First-principles data

LiCu$_{2}$Ge (space group Fm-3m) by r2SCAN -> mean linear thermal expansion at 300 K in the full quasi-harmonic approximation by r2SCAN 27.8 10⁻⁶/K, share of the positive part of the expansion at 300 K that modes with a negative Grüneisen parameter cancel, by r2SCAN 0.0 %
Cs$_{2}$ReCl$_{6}$ (space group Fm-3m) by r2SCAN+rVV10, fully quasi-harmonic -> mean linear thermal expansion at 300 K in the full quasi-harmonic approximation by r2SCAN 61.3 10⁻⁶/K